Compound	Symmetry	Functional	Average interband contribution to Im(ε) in the 800–2500 nm range
IrZnB	P21/m, no. 11	r2SCAN	11
La3Ni7Pd2	R-3m, no. 166	r2SCAN	43
Sc2IrPt3Sn4	P-4m2, no. 115	r2SCAN	27
CuAu9In2	P4/mmm, no. 123	r2SCAN	18
V5Mn4Ir	P4/mmm, no. 123	r2SCAN	34
IrGa2Al6	P-62m, no. 189	r2SCAN	31
Zr3Mn3Ge2Si	P-62m, no. 189	r2SCAN	30
Pd6CuSn2	P42/mnm	r2SCAN	39
TiTaBi	P4/nmm, no. 129	r²SCAN+rVV10	34
Ba3Ag2Ge2	C2/m, no. 12	r2SCAN	15
PdAu3Zn2	C2/m, no. 12	r2SCAN	33
Eu3Ga5	Cmcm	r2SCAN	30
RhAu2Zn	P4/mmm, no. 123	r2SCAN	31
Ba2SrAg3Bi4	P-4m2, no. 115	r²SCAN+rVV10	8.9
Rh2ZnB2	I4/mmm	r2SCAN	19
Mg2Pt9Sn	P4/mmm	r2SCAN	37